Calculations on RbK2BiBr6 [R3] with r2SCAN+rVV10 yield a gap slope with pressure of 58.0 meV/GPa, a calculated gap slope with log volume of -0.77 eV, a calculated least direct gap slope with log volume of -0.64 eV and a hydrostatic bulk modulus of 13.2 GPa.

With r2SCAN+rVV10, we obtain for triclinic C2H2CuN3 [P-1, no. 2] a gap slope with pressure of -33.8 meV/GPa, a calculated gap slope with log volume of 0.80 eV, a calculated least direct gap slope with log volume of 1.45 eV and a hydrostatic bulk modulus of 23.6 GPa.

With r2SCAN, we obtain for monoclinic Ba2GeSi3O10 [P2_1, no. 4] a gap slope with pressure of 53.6 meV/GPa, a calculated gap slope with log volume of -2.88 eV, a calculated least direct gap slope with log volume of -2.50 eV and a hydrostatic bulk modulus of 53.7 GPa.

Calculations on monoclinic CrO3 [C2/c, no. 15] with r2SCAN+rVV10 yield a gap slope with pressure of -119 meV/GPa, a calculated gap slope with log volume of 1.78 eV, a calculated least direct gap slope with log volume of 1.28 eV and a hydrostatic bulk modulus of 15.0 GPa.

With r2SCAN+U, we obtain for trigonal BaMoSbO6 [P312, no. 149] a gap slope with pressure of 2.9 meV/GPa, a calculated gap slope with log volume of -0.23 eV, a calculated least direct gap slope with log volume of -0.44 eV, a log moment slope with log volume of 0.10 and a hydrostatic bulk modulus of 78.0 GPa.

With r2SCAN+rVV10, we obtain for trigonal Sn2TeS6 [P-31m, no. 162] a gap slope with pressure of -165 meV/GPa, a calculated gap slope with log volume of 4.04 eV, a calculated least direct gap slope with log volume of 2.68 eV and a hydrostatic bulk modulus of 24.5 GPa.

With r2SCAN+rVV10, we obtain for monoclinic Ba4Te2SeS [P2/m, no. 10] a gap slope with pressure of -53.5 meV/GPa, a calculated gap slope with log volume of 1.99 eV, a calculated least direct gap slope with log volume of 2.00 eV and a hydrostatic bulk modulus of 37.3 GPa.

With r2SCAN, we obtain for orthorhombic MgCr2V2S8 [Imm2, no. 44] a gap slope with pressure of -1.0 meV/GPa, a calculated gap slope with log volume of 0.07 eV, a calculated least direct gap slope with log volume of -0.07 eV, a log moment slope with log volume of 0.32 and a hydrostatic bulk modulus of 66.4 GPa.

With r2SCAN+rVV10, we obtain for rhombohedral CaSb2Te4 [R-3m, no. 166] a gap slope with pressure of -128 meV/GPa, a calculated gap slope with log volume of 3.87 eV, a calculated least direct gap slope with log volume of 3.87 eV and a hydrostatic bulk modulus of 30.3 GPa.

With r2SCAN+U+rVV10, we obtain for monoclinic MgMoF6 [C2/m, no. 12] a gap slope with pressure of -4.3 meV/GPa, a calculated gap slope with log volume of 0.17 eV, a calculated least direct gap slope with log volume of 0.07 eV, a log moment slope with log volume of 0.03 and a hydrostatic bulk modulus of 38.5 GPa.

Calculations on cubic Zn4P6N12Se [I-43m, no. 217] with r2SCAN yield a gap slope with pressure of 49.1 meV/GPa, a calculated gap slope with log volume of -8.15 eV, a calculated least direct gap slope with log volume of -8.66 eV and a hydrostatic bulk modulus of 166 GPa.

With r2SCAN+U, we obtain for monoclinic Cr2TiO5 [C2/c, no. 15] a gap slope with pressure of -3.6 meV/GPa, a calculated gap slope with log volume of 0.73 eV, a calculated least direct gap slope with log volume of 0.38 eV, a log moment slope with log volume of 0.23 and a hydrostatic bulk modulus of 201 GPa.